DFT results

Q: What does DD-RSH-CAM give for a Br_O center in α-Al2O3 [R-3c]?
A: The distance from the Br atom to its nearest neighbour, O (charge +3) is 1.78 Å, the displacement of the Br atom from the lattice site (charge +3) is 0.78 Å, the distance from the Br atom to its nearest neighbour, Al (charge +1) is 2.19 Å, the displacement of the Br atom from the lattice site (charge +1) is 0.18 Å, the distance from the Br atom to its nearest neighbour, Al (charge -1) is 2.21 Å and the displacement of the Br atom from the lattice site (charge -1) is 0.20 Å.